MgZn<sub>2</sub>SbAs (space group C2/m)
functional: PBEsol
mean bond length at the As site for 7-fold coordination: 2.708 Å
mean bond length at the Sb site for 7-fold coordination: 2.787 Å